InSe, 2D sheet
functional: PBEsol+D3(BJ)
ionisation energy: 6.06 eV

ordered InTe<sub>0.5</sub>Se<sub>0.5</sub>, 2D sheet
functional: DFT-LDA
ionisation energy: 5.42 eV

Cl<sub>3</sub>Mo, 2D sheet
functional: rSCAN
remark: not the ground state
ionisation energy: 5.79 eV

Re2Se3S, two-dimensional crystal
functional: DFT (PBE)
remark: doubtful
ionisation energy: 5.25 eV